Simulation summary

Task: estimate the rMS-RPBEl result for O substituting for Cl (OCl) in K$_{4}$HClBr$_{2}$ (space group P2/m) (substitution level 1/4) (remark: doubtful: it includes the strain energy of another functional's geometry).
Answer: substitution energy 2.64 eV